Calculated properties

We ran DD-PBE0 on HSE06 geometries on Hf on In's site next to a vacancy of Zn in InGaZnO4 (P2/m) (Ga and Zn ordered in rows, charge 0, spin 1/2, on the In site with 6 O at a mean 2.19 Å, about C1 symmetry) (remark: this charge is never the stable one) and found that its integrated spin density summed over all Ga sites is -0.01 electrons, its integrated spin density summed over all Hf sites is 0.00 electrons, its integrated spin density summed over all In sites is 0.00 electrons, its integrated spin density summed over all O sites is 1.01 electrons and its integrated spin density summed over all Zn sites is 0.01 electrons.
When the reaction O-H* + Si2Cl6 → O-SiCl3* + SiHCl3 on methylated amorphous SiO2 with 2.8 × 10¹⁴ Si-CH3/cm² and 1.4 × 10¹⁴ OH/cm² (SiOCH model) (1.45 nm² cell, gas at 10 Pa) is calculated with transition-state theory on r2SCAN+rVV10 (remark: this method missed its lab check on sticking probabilities; one patch of a glass that a learned potential made; the slab may have a lower form; with estimated vibrations), the log₁₀ of the Arrhenius prefactor for the surface reaction starting from the adsorbed state, in s⁻¹, at 250 °C is 11.0 and the log10 of the first-order rate constant for reaction of the adsorbed species, in s⁻¹, at 250 °C is -3.8.